Computed values

When Ca2HgNP in P4/mmm is calculated with DFT-r2SCAN, the volume is 19.9 Å³ per atom.

We ran DFT-PBEsol on Zn2Pt2Rh2NbTi in C222, orthorhombic and found that its energy of formation is -0.70 eV per atom.

We ran M11 on BiTl2YSeS3 in Pm, monoclinic and found that its calculated band gap is 5.61 eV.

When cristobalite-type PNO in I2_12_12_1, orthorhombic is calculated with DFT (LDA), the static permittivity is 6.2.